compound  space group  system  theory  remark  result
D022 TaAl3  I4/mmm  -  r2SCAN  -  c-axis resistivity scaling figure of merit (ρ0λ) 42.24 10⁻¹⁶ Ω m²
YTiSn  P4/nmm  -  PBEsol  -  c-axis resistivity scaling figure of merit (ρ0λ) 40.81 10⁻¹⁶ Ω m²; Hill-averaged Poisson ratio 0.306
PdAg  P4/mmm  with the lattice vectors of PdZn  rVV10  -  c-axis resistivity scaling figure of merit (ρ0λ) 13.08 10⁻¹⁶ Ω m²
LaRh2Si2  I4/mmm  -  r2SCAN  -  c-axis resistivity scaling figure of merit (ρ0λ) 11.10 10⁻¹⁶ Ω m²
Sc2GaC2  I4/mmm  -  r2SCAN  -  c-axis resistivity scaling figure of merit (ρ0λ) 15.95 10⁻¹⁶ Ω m²
AgCuSb2  P-3m1  -  r2SCAN  doubtful  c-axis resistivity scaling figure of merit (ρ0λ) 12.43 10⁻¹⁶ Ω m²
PdIn  Pm-3m  -  PBEsol  -  c-axis resistivity scaling figure of merit (ρ0λ) 8.859 10⁻¹⁶ Ω m²
AlCu  P3m1  -  PBEsol  -  c-axis resistivity scaling figure of merit (ρ0λ) 9.621 10⁻¹⁶ Ω m²
TaNbMoC2  R3m  -  r2SCAN  -  c-axis resistivity scaling figure of merit (ρ0λ) 7.405 10⁻¹⁶ Ω m²